r²SCAN+D3(BJ) gives MgS (R3m) a theoretical bandgap energy of 4.15 eV.